Simulation summary

We ran r2SCAN on Sn5Ga2Y4 (P2/m, no. 10) and found that its ⟨q_Bader⟩(Y) is 1.58 e, its ⟨q_Bader⟩(Ga) is -0.96 e and its ⟨q_Bader⟩(Sn) is -0.88 e.